First-principles data

Formula, Symmetry, Theory, Result
monoclinic intermetallic KBi2, C2/m, r2SCAN+rVV10, formation energy per atom -0.32 eV atom⁻¹
tetragonal hafnium molybdenum antimonide (HfMoSb), I4/mmm, DFT (r2SCAN), bulk elastic modulus 108 GPa